formula & space group & method & result \\
\hline
YHfFe4 & F-43m & r2SCAN & nearest neighbours (Fe–Fe) 2.54 Å; nearest neighbours (Hf–Fe) 2.98 Å; nearest neighbours (Y–Fe) 2.98 Å \\
titanium disulphide (TiS$_2$) & I4/m, No. 87 & r2SCAN & nearest neighbours (Ti–S) 2.37 Å \\
Au$_4$Rb$_{10}$S & R$\bar{3}$m, No. 166 & r2SCAN & nearest neighbours (Rb–S) 3.32 Å; nearest neighbours (Rb–Au) 3.53 Å \\
Ga$_3$Pt$_4$RhLa$_2$ & P$\bar{4}$m2, No. 115 & r2SCAN & nearest neighbours (Pt–Ga) 2.49 Å; nearest neighbours (Rh–Pt) 2.67 Å; nearest neighbours (La–Pt) 3.10 Å \\